Simulation summary

Calculations on a (11-20) surface slab of Al4PtCo2Ru (~8 Å thick ({110} of the parent cubic lattice)) with GAM yield an E_vac − EF of 4.73 eV.
With r2SCAN+rVV10, we obtain for RhRuZr4(110) surface in P4/mmm (9.3-Å-thick slab) an E_vac − EF of 3.97 eV.
Calculations on Au2PtMg3(101) surface in P4/mmm (9.1-Å-thick slab) with r2SCAN+SOC yield an E_vac − EF of 3.85 eV.
Calculations on the (11-20) surface of MgZnGa in P-6m2 (13.0 Å film) with HSE yield an E_vac − EF of 4.24 eV.
Calculations on PtSrBa(11-20) surface in P3m1 (6.6-Å-thick slab) with r²SCAN yield an E_vac − EF of 2.51 eV.
With r²SCAN, we obtain for Ta3Hf2Si4(100) surface in P21/c (12.8-Å-thick slab) an E_vac − EF of 4.72 eV.
Calculations on Fe5As(010) surface in Cmmm (17.8-Å-thick slab) with GGA-PBEsol yield an E_vac − EF of 5.14 eV.
Calculations on VTi2C(11-20) surface in P63/mmc (7.3-Å-thick slab) with HSE yield an E_vac − EF of 3.30 eV.
Calculations on the (110) surface of TiNbMoAl in P4mm (4.6 Å film) with r²SCAN yield an E_vac − EF of 4.79 eV.
With HSEsol, we obtain for AuCd-type PtMo(110) surface (7.0-Å-thick slab) an E_vac − EF of 4.65 eV.
Calculations on Bi_Se (next to 3 Sn) in a sheet of Sn3TeSe8 (1 of 24 replaced) with GGA-PBEsol (remark: doubtful) yield an E_vac − EF of 5.60 eV.
Calculations on Al3AgY3Ge2(10-10) surface in P-62m (6.0-Å-thick slab) with GGA-PBEsol yield an E_vac − EF of 3.05 eV.
Calculations on a 2D sheet of ScIBr in P21/m (3L) with r2SCAN+D3(BJ) yield an E_vac − EF of 3.26 eV.
Calculations on WZr2Si2(100) surface in P4/mbm (13.3-Å-thick slab) with MS-PBEl yield an E_vac − EF of 3.77 eV.
With HSE03, we obtain for FeRuZrSc(110) surface in F-43m (11.1-Å-thick slab) (remark: doubtful) an E_vac − EF of 4.03 eV.
Calculations on a (11-20) surface slab of ZnNiIrSr (~8 Å thick, outermost Ir replaced by Co) with HSE (remark: doubtful) yield an E_vac − EF of 3.38 eV.
With N12, we obtain for the (101) surface of CuHfP2 in P4/nmm (9.9 Å film) an E_vac − EF of 4.74 eV.
Calculations on the (100) surface of CsVSe2 in C2/c (10.5 Å film) with r2SCAN+D3(BJ)-ATM yield an E_vac − EF of 3.31 eV.
With r²SCAN, we obtain for Au4Y(100) surface in C2/m (10.0-Å-thick slab) an E_vac − EF of 4.56 eV.
With BEEF-vdW, we obtain for a (010) surface slab of CoFeSi (~7 Å thick, outermost Co replaced by Hf) an E_vac − EF of 3.66 eV.
With TASK, we obtain for SnAgSc(10-10) surface in P63mc (15.8-Å-thick slab) an E_vac − EF of 4.15 eV.
Calculations on a (110) film of Au2Al (about 10 Å thick, with Ag for the outermost Au) with GGA-PBEsol yield an E_vac − EF of 4.47 eV.
Calculations on the (110) surface of IrIn3 in Pnma (8.3 Å film) with HSE yield an E_vac − EF of 4.08 eV.
Calculations on InAuTi4C2(11-20) surface in P-6m2 (6.1-Å-thick slab) with r²SCAN yield an E_vac − EF of 3.55 eV.